First-principles data

With r2SCAN, we obtain for AgBa on amorphous Al2O3 (remark: a learned potential made the glass) a work function of the parted electrode of 2.35 eV and a unrelaxed work of separation of 2.03 J/m².
With r2SCAN+rVV10, we obtain for Fe1 Ni3 S4 (P-43m, no. 215) a work of adhesion to Zn(0001) by r2SCAN+rVV10 of 1.35 J/m².